Task: estimate the LAK on r2SCAN geometries result for Lu-doped In2O3 (Ia-3, 9.5×10²⁰ cm⁻³, 3.12% of In sites substituted) (periodic array of neutral dopants, site beside 6 O, at the undoped r2SCAN lattice, site symmetry 2, no spin-orbit coupling) (remark: not checked against measurements; another form is close in energy, and other methods may prefer it).
Answer: valence-band shift ΔE_v relative to the undoped crystal, aligned at the host cores -0.011 eV, remaining spectral weight at the top of the valence band 97 %, VBM weight on Lu 0.1 %, CBM shift upon doping, with host-core alignment 0.080 eV, unfolded spectral weight of the conduction band minimum 98 % and fraction of the conduction band edge state on lutetium 1.0 %